Simulation summary

With r2SCAN, we obtain for the (10-10) facet of trigonal In2Sn7 (No. 162) (19.7 Å film) (remark: doubtful: this method may have relaxed the cell to another structure than the given one) an E_vac − EF of 4.15 eV.
Calculations on substitutional S on the Te site (site 2 of 3) in tetragonal Cd3SeTe2 (No. 115) (1 in 8) with HSE06 yield a substitution energy of -0.26 eV.
Calculations on hexagonal GaAl2C (No. 194) with MACE-MPA-0 (machine-learned potential) (remark: without LO-TO splitting) yield a highest Γ-point phonon frequency of 492 cm^-1.
With HSE06, we obtain for a neutral Ga-on-In antisite in InGa3N4 (I-42m) (32-atom cell, from the pure elements) (remark: doubtful: it includes the strain energy of another functional's geometry) an E_f of -1.22 eV.
With DSH, we obtain for a neutral vacant Hf site in trigonal Hf2PtS6 (No. 164) (36-atom cell) (remark: doubtful) a net spin magnetisation per cell of 0.500 μB and a maximum local spin moment of 0.343 μB.
With HSE06, we obtain for the (010) facet of monoclinic Cs2K2OsO4 (No. 12) (9.6 Å film) a computed E_gap of 1.21 eV.
With HISS, we obtain for a neutral vacant Se site (site 5 of 5) in trigonal TaSn4Se10 (No. 164) (45-atom cell) (remark: doubtful: the cells may differ in a second way, such as a distortion that only some of them made, so their differences needn't come from the stated change) a density of electronic states g(E) within roughly 0.4 eV on either side of the Fermi level of 0.073 states/eV per atom.
Calculations on a neutral vacant Mn site in cubic VCr2Mn (No. 216) (32-atom cell) with MS-B86bl (remark: doubtful) yield a density of electronic states g(E) within roughly 0.4 eV on either side of the Fermi level of 0.488 states/eV per atom, a spin polarization near EF of 20.14 %, a net spin magnetisation per cell of 3.386 μB and a maximum local spin moment of 2.886 μB.
Calculations on the (100) facet of tetragonal Ag2InGaTe4 (No. 121) (12.5 Å film) with PET-OMat-S (machine-learned potential) yield a surface energy σ of 0.38 J m⁻².
Calculations on orthorhombic CoCuAl12 (No. 65) with PBEsol yield a computed E_gap of 0.00 eV.
Calculations on the (110) facet of tetragonal TiNb2Mo3 (No. 123) (9.0 Å film) with HSE03 yield an E_vac − EF of 4.56 eV.
Calculations on a neutral Al-on-Ni antisite (next to 6 Al and 3 Hf) in orthorhombic YHfNi2Al4 (No. 38) (32-atom cell, from the pure elements) with PBEsol yield an E_f of 1.76 eV.